At the transition-state theory on HSE06-D3(BJ)//r2SCAN+rVV10 level, bis(ethylcyclopentadienyl)ruthenium adsorbed on a full inhibitor layer of acetic acid (bound by AcOH + NH2* → C2H3O2* + NH3; 4.3 per nm²), less one molecule per cell, on a-Si₃N₄ slab terminated by NH₂ (4.3 nm⁻²) and NH (4.3 nm⁻²) (lateral cell area 1.16 nm², under 10 Pa of gas) (remark: not checked against measurements; one patch of a glass that a learned potential made; the slab has a lower form; with estimated vibrations) shows a log10 of the equilibrium fractional coverage by the intact molecule, ignoring reactions (250 °C) of -5.8.
At the transition-state theory on r2SCAN+rVV10 level, SiHCl3 adsorbed on methylated amorphous SiO2 (a model of SiOCH), with 2.8 Si-CH3 and 1.4 OH per nm² (1.45 nm² cell, gas at 10 Pa) (remark: not checked against measurements; one patch of a glass that a learned potential made; the slab may have a lower form) shows a log10 of the equilibrium fractional coverage by the intact molecule, ignoring reactions (250 °C) of -7.9.
According to transition-state theory on rev-vdW-DF2//r2SCAN+rVV10, (cyclopentadienyl)tris(dimethylamido)hafnium adsorbed on a full inhibitor layer of trimethylamine (bound by NMe3 → C3H8N* + ½ H2; 3.2 per nm²), less one molecule per cell, on bare Ru(0001) (1.57 nm² cell, gas at 10 Pa) (remark: not checked against measurements; with estimated vibrations) has a log10 of the equilibrium fractional coverage by the intact molecule, ignoring reactions (250 °C) of -7.7.
At the transition-state theory on optB88-vdW//r2SCAN+rVV10 level, HfCl4 adsorbed on a full inhibitor layer of diethyl sulfide (bound by Et2S → C2H5S* + C2H5*; 2.7 per nm²), less one molecule per cell, on pristine W(110) (lateral cell area 1.48 nm², under 10 Pa of gas) (remark: not checked against measurements; with estimated vibrations) shows a log10 of the equilibrium fractional coverage by the intact molecule, ignoring reactions (250 °C) of 0.0.